We ran HSE06 on Bi2S6O21 [P-1] and found that its computed bandgap energy is 5.95 eV.
We ran r²SCAN+rVV10 on SrZnBi2 [I4/mmm, No. 139] and found that its net magnetic moment μ is 0.00 μB/atom.